Simulation summary

r2SCAN+rVV10 predicts that a freestanding Hf0.5Zr0.5O2 membrane with (001) faces and 6 cation layers, derived from the antipolar orthorhombic Pbca polymorph (indexed on a 10.0 × 5.2 × 5.1 Å cell, Hf and Zr in alternate planes, bare, doped with 1 Ge for Hf per 53 Å² cell, dopants in the second cation layer) (remark: this method missed its lab check) has a ΔE_seg(Ge) relative to the middle of the film, < 0 if favorable of -0.683 eV per Ge.